First-principles data

We ran r2SCAN+rVV10 on F2 Li1 Mn3 S4 in P-3m1 and found that its plasma frequency is 2.11 eV, its rms Fermi velocity is 3.54 ×10⁵ m/s, its resistivity times mean free path is 46.1 ×10⁻¹⁶ Ω m², its lowest plasma frequency is 0.08 eV, its highest plasma frequency is 2.58 eV and its resistivity times mean free path along best axis is 30.8 ×10⁻¹⁶ Ω m².